C4H6N4O3Se2 (space group P-1) / HISS (remark: doubtful) / orientationally averaged effective hole mass (harmonic average): 5.312 mₑ